With r2SCAN+SOC, we obtain for PtCuS2 [Pmna] an energy of formation of -0.39 eV per atom.

With DFT-LDA, we obtain for CdGaAlSTeSe2 [P1] (remark: doubtful: it includes the strain energy of another functional's geometry) an energy of formation of -0.62 eV per atom.